near-interfacial V_O defect containing 2 added H atoms, m-HfO₂(001) on a-SiO₂, 0.5 Å into the monoclinic HfO2 from interface 2 by HSE06 (remark: one site in one model) -> net spin magnetic moment in charge state +1 1 μB, maximum Hirshfeld spin moment on a single atom (Si), charge state +1 0.61 μB
missing O atom with 2 H atoms added, near the boundary of amorphous Al₂O₃ on amorphous InGaZn₄O₇, 0.4 Å into the amorphous Al2O3 from interface 2 by HSE06 (remark: one site in one model; the passivant doesn't stay bonded at the defect) -> net spin magnetic moment in charge state +4 0.00 μB
an O vacancy near the interface of Al2O3 on 4H-SiC(0001), 1.8 Å into the amorphous Al2O3 from interface 2, the C face, (000-1), of 4H-SiC against Al2O3, at a site bonded to 3 Al by HSE06 (remark: one site in one model) -> net spin magnetic moment in charge state +1 1 μB, d(Al–Al), shortest across the vacancy in the +1 charge state 2.91 Å, maximum Hirshfeld spin moment on a single atom (Al), charge state +1 0.30 μB
V_O near the a-HfO₂/a-Al₂O₃ interface, 4.2 Å into the amorphous Al2O3 from interface 2, at a site bonded to 3 Al by HSE06 (remark: one site in one model) -> net spin magnetic moment in charge state +2 0.00 μB, d(Al–Al), shortest across the vacancy in the +2 charge state 3.21 Å
C interstitial near the SiO₂/4H-SiC(11̄00) interface, 0.2 Å into the 4H-SiC from interface 1, bonded to 1 C + 1 O at charge +2, bonded to 1 C + 1 O + 1 Si at charge -4 by HSE06 (remark: one site in one model; its depth differs with its charge) -> net spin magnetic moment in charge state -2 0.00 μB, shortest interatomic distance from the C atom to a bonded neighbour, O, charge state -2 1.137 Å, intrinsic atomic orbital charge, C atom, q = -2 0.12 e
S on Mo's site in free-standing monolayer 2H-MoS2 by HSE06 (remark: such sites, shapes and spins missed their lab check) -> total magnetic moment (spin only) in charge state +1 1 μB, total magnetic moment (spin only) in charge state 0 0.0 μB, total magnetic moment (spin only) in charge state -1 1 μB
a Si dangling bond (backed by three Si) near the interface of HfO2/SiO2 on Si(001) (model 2), 0.6 Å into the Si from interface 4, the lower (001) face of Si against SiO2 by HSE06 (remark: one site in one model) -> net spin magnetic moment in charge state -1 0.00 μB, shortest interatomic distance from the Si atom to a bonded neighbor, Si, charge state -1 2.371 Å, intrinsic atomic orbital charge, Si atom, q = -1 -0.31 e
a Si dangling bond (backed by three O) near the interface of SiO2 on Si0.75Ge0.25(110) strained to Si, 4.3 Å into the amorphous SiO2 from interface 2 by HSE06 (remark: one site in one model) -> net spin magnetic moment in charge state -1 0.00 μB, shortest interatomic distance from the Si atom to a bonded neighbour, O, charge state -1 1.695 Å, intrinsic atomic orbital charge, Si atom, q = -1 0.83 e
interstitial O inside the layer in free-standing monolayer 2H-WSe2 by HSE06 (remark: such sites, shapes and spins missed their lab check) -> total magnetic moment (spin only) in charge state 0 0.0 μB, separation between the O atom and its closest neighbour, W, for q = 0 1.98 Å, net Bader charge of O in the 0 charge state -1.23 e, total magnetic moment (spin only) in charge state -1 1 μB, separation between the O atom and its closest neighbour, W, for q = -1 2.00 Å, net Bader charge of O in the -1 charge state -1.22 e
V_O near the a-Al₂O₃/a-InGaZnO₄ interface, 2.0 Å into the amorphous Al2O3 from interface 1, at a site bonded to 2 Al + 1 In by HSE06 (remark: one site in one model) -> net spin magnetic moment in charge state 0 0.00 μB, min. Al-In distance across vacancy (charge state 0) 2.68 Å
freestanding β-phase ZrNCl monolayer with one Cl atom replaced by Zr by HSE06 (remark: a carrier spreads over the cell; such sites, shapes and spins missed their lab check) -> total magnetic moment (spin only) in charge state 0 1 μB
interstitial H near SiO₂ on Si-strained Si₀.₅Ge₀.₅(001), 8.4 Å into the Si0.5Ge0.5 from interface 1, bonded to 1 Ge + 1 Si at charge +1, bonded to 1 Si at charge -1 by HSE06 (remark: one site in one model) -> net spin magnetic moment in charge state 0 1 μB, shortest interatomic distance from the H atom to a bonded neighbour, Si, charge state 0 1.584 Å, intrinsic atomic orbital charge, H atom, q = 0 -0.10 e, maximum Hirshfeld spin moment on a single atom (Ge), charge state 0 0.23 μB
N on O's site with added F near the interface of amorphous SiO2 on amorphous InGaZnO4 (model 2), 6.4 Å into the amorphous InGaZnO4 from interface 1 by HSE06 (remark: one site in one model) -> net spin magnetic moment in charge state +4 0.00 μB
a Ga dangling bond (backed by three N) with added H near the interface of Al2O3 on Al0.25Ga0.75N(0001), 0.8 Å into the Al0.25Ga0.75N from interface 1, the Ga face, (0001), of Al0.25Ga0.75N against Al2O3 by HSE06 (remark: one site in one model) -> net spin magnetic moment in charge state 0 0.00 μB
Cd_B defect in a freestanding h-BN monolayer by HSE06 (remark: such sites, shapes and spins missed their lab check) -> total magnetic moment (spin only) in charge state -1 0.0 μB, separation between the Cd atom and its closest neighbour, N, for q = -1 2.07 Å, net Bader charge of Cd in the -1 charge state 1.09 e, total magnetic moment (spin only) in charge state -2 1 μB, separation between the Cd atom and its closest neighbour, N, for q = -2 2.19 Å, net Bader charge of Cd in the -2 charge state 0.42 e
P-for-S substitution in suspended single-layer SnS with puckered (phosphorene-like) structure by HSE06 (remark: such sites, shapes and spins missed their lab check) -> total magnetic moment (spin only) in charge state +2 1 μB, separation between the P atom and its closest neighbour, S, for q = +2 2.11 Å, net Bader charge of P in the +2 charge state -0.23 e, total magnetic moment (spin only) in charge state +1 0.0 μB, separation between the P atom and its closest neighbour, S, for q = +1 2.17 Å, net Bader charge of P in the +1 charge state -0.48 e
V_N + O near the Si₃N₄/Si(001) interface, 0.1 Å into the Si from interface 1 by HSE06 (remark: one site in one model) -> net spin magnetic moment in charge state -1 0.00 μB, shortest interatomic distance from the O atom to a bonded neighbour, Si, charge state -1 1.626 Å, intrinsic atomic orbital charge, O atom, q = -1 -0.92 e
missing O atom with 2 H atoms added, near the boundary of amorphous HfO₂ on amorphous InGaZn₄O₇, 1.0 Å into the amorphous HfO2 from interface 1 by HSE06 (remark: one site in one model) -> net spin magnetic moment in charge state +1 1 μB, maximum Hirshfeld spin moment on a single atom (Zn), charge state +1 0.20 μB
O vacancy with added 2 H near the interface of amorphous HfO2 on monolayer WSe2, 2.0 Å into the amorphous HfO2 from interface 1 by HSE06+D3(BJ) (remark: one site in one model; the passivant doesn't stay bonded at the defect) -> net spin magnetic moment in charge state +4 0.00 μB
interstitial H near the interface of Al2O3 on GaN(0001), 4.6 Å into the amorphous Al2O3 from interface 2, the N face, (000-1), of GaN against Al2O3, bonded to 1 O at charge +1, bonded to 1 Al at charge -1 by HSE06 (remark: one site in one model) -> net spin magnetic moment in charge state -1 0.00 μB, shortest interatomic distance from the H atom to a bonded neighbour, Al, charge state -1 1.799 Å, intrinsic atomic orbital charge, H atom, q = -1 -0.29 e
vacant O site near the interface of the Hf₀.₅Zr₀.₅O₂/SiO₂ stack on the (001) face of Si, 1.7 Å into the amorphous SiO2 from interface 3, the second interface of SiO2 with Hf0.5Zr0.5O2, at a site bonded to 2 Si by HSE06 (remark: one site in one model) -> net spin magnetic moment in charge state 0 0.00 μB, d(Si–Si), shortest across the vacancy in the 0 charge state 2.49 Å
an O vacancy with added H near the interface of amorphous HfO2 on amorphous In2O3, 1.3 Å into the amorphous In2O3 from interface 1 by HSE06 (remark: one site in one model; the passivant doesn't stay bonded at the defect; its depth differs with its charge) -> net spin magnetic moment in charge state +3 0.00 μB, shortest interatomic distance from the H atom to a bonded neighbour, O, charge state +3 0.989 Å, intrinsic atomic orbital charge, H atom, q = +3 0.36 e
an As dangling bond (backed by one Al, one Ga and one In) with added Cl near the interface of Al2O3 on As-terminated In0.5Ga0.5As(001), 0.8 Å into the In0.5Ga0.5As from interface 2, the lower As-terminated (001) face of In0.5Ga0.5As against Al2O3 by HSE06 (remark: one site in one model; the passivant doesn't stay bonded at the defect; the defect moves or rebonds away from this site) -> net spin magnetic moment in charge state -2 0.00 μB, shortest interatomic distance from the Cl atom to a bonded neighbour, Al, charge state -2 2.376 Å, intrinsic atomic orbital charge, Cl atom, q = -2 -0.25 e
one H2 molecule on free-standing pristine monolayer InSe, in its physisorption well by r²SCAN+rVV10 -> net spin magnetic moment μs 0.00 μB
single neon atom on a suspended single-layer 1H-MoS₂ membrane with one sulfur atom missing from its upper side, at the transition state for passing through by RPBE-D3(0) on r²SCAN+rVV10 geometries -> net spin magnetic moment μs 0.00 μB, size of the largest atomic moment that opposes the main one (in its PAW sphere) 0.30 μB, size of the largest atomic moment (in its PAW sphere) 0.30 μB
extra O atom at an interstitial site near the amorphous HfO₂/amorphous In₃GaZn₂O₈ interface, 2.8 Å into the amorphous HfO2 from interface 1, bonded to 3 Hf + 1 O at charge +2, bonded to 3 Hf at charge -2 by HSE06 (remark: one site in one model; the defect moves or rebonds away from this site) -> net spin magnetic moment in charge state -1 1 μB, shortest interatomic distance from the O atom to a bonded neighbour, Hf, charge state -1 2.098 Å, intrinsic atomic orbital charge, O atom, q = -1 -0.81 e, maximum Hirshfeld spin moment on a single atom (O), charge state -1 0.69 μB
N on S's site in free-standing monolayer 2H-WS2 by HSE06 (remark: such sites, shapes and spins missed their lab check) -> total magnetic moment (spin only) in charge state +1 0.0 μB, separation between the N atom and its closest neighbour, W, for q = +1 1.98 Å, net Bader charge of N in the +1 charge state -1.25 e, total magnetic moment (spin only) in charge state 0 1 μB, separation between the N atom and its closest neighbour, W, for q = 0 2.00 Å, net Bader charge of N in the 0 charge state -1.24 e
extra H atom at an interstitial site near the amorphous Al₂O₃/amorphous In₃GaZn₂O₈ interface, 2.5 Å into the amorphous In3GaZn2O8 from interface 1, bonded to 1 O at charge +1, bonded to 1 O at charge -1 by HSE06 (remark: one site in one model) -> net spin magnetic moment in charge state +1 0.00 μB, shortest interatomic distance from the H atom to a bonded neighbour, O, charge state +1 0.962 Å, intrinsic atomic orbital charge, H atom, q = +1 0.39 e
lone Ar atom on a substrate-free monolayer of hexagonal BN with one vacant N site, the relaxed defect's two sides differ, and one is called the upper, at the transition state for passing through by HSE06-D3(BJ) on r²SCAN+rVV10 geometries -> net spin magnetic moment μs 1 μB, size of the largest atomic moment that opposes the main one (in its PAW sphere) 0.35 μB, size of the largest atomic moment (in its PAW sphere) 0.37 μB, theoretical HOMO–LUMO gap at the Γ point in a periodic sheet of 71 atoms 2.79 eV
N DB with three Ga back bonds near the Si₃N₄/Al₀.₂₅Ga₀.₇₅N interfaces on the polar faces, 1.0 Å into the Al0.25Ga0.75N from interface 2, the N face, (000-1), of Al0.25Ga0.75N against Si3N4 by HSE06 (remark: one site in one model) -> net spin magnetic moment in charge state -1 0.00 μB, shortest interatomic distance from the N atom to a bonded neighbour, Ga, charge state -1 1.843 Å, intrinsic atomic orbital charge, N atom, q = -1 -0.93 e
Sb on Sn's site in free-standing monolayer 1T-SnS2 by HSE06 (remark: such sites, shapes and spins missed their lab check) -> total magnetic moment (spin only) in charge state +1 0.0 μB, separation between the Sb atom and its closest neighbour, S, for q = +1 2.51 Å, net Bader charge of Sb in the +1 charge state 1.80 e, total magnetic moment (spin only) in charge state 0 1 μB, separation between the Sb atom and its closest neighbour, S, for q = 0 2.61 Å, net Bader charge of Sb in the 0 charge state 1.54 e
extra H atom at an interstitial site near the amorphous Al₂O₃/amorphous SiO₂ interface, 2.1 Å into the amorphous Al2O3 from interface 1, bonded to 1 O at charge +1, bonded to 2 Al at charge -1 by HSE06 (remark: one site in one model; its depth differs with its charge) -> net spin magnetic moment in charge state +1 0.00 μB, shortest interatomic distance from the H atom to a bonded neighbour, O, charge state +1 0.966 Å, intrinsic atomic orbital charge, H atom, q = +1 0.38 e